{"formula": "FePd3", "sg": "I4/mmm", "xc": "MACE-MPA-0 (machine-learned potential)", "mean atomic volume [Å³ per atom]": 14.8}